Simulation summary

Calculations on the aqueous cleavage of the Si-C bond of SiF3-C2H5 (a cluster model of a low-k film, as made or after a plasma) by HF2⁻ (3 further explicit waters, etchant at 1 mol/L, associative path) with DLPNO-CCSD(T)/CBS//B3LYP-D4 plus ωB97M-V/SMD solvation (remark: this method missed its lab check) yield a Gibbs free energy of activation ΔG‡ at 25 °C for the greatest climb from the reactants or any previously reached minimum of 123.4 kJ mol⁻¹ and a log10 of the pseudo-first-order Eyring rate constant per bond in s⁻¹ at 25 °C and 1 mol/L etchant of -8.8. Calculations on dissociation of adsorbed CHCN into adsorbed CH and CN on Al/Cu-terminated η2-CuAl(001) (axis setting b < c < a) with harmonic transition-state theory on rev-vdW-DF2 (remark: this method missed its lab check on barriers) yield a 200 °C forward rate constant, log10(k/s⁻¹) of -8.2, a 300 °C forward rate constant, log10(k/s⁻¹) of -4.4, a 400 °C forward rate constant, log10(k/s⁻¹) of -1.7 and a log10 kb (s⁻¹ per site, unit coverages) at 300 °C of 0.5.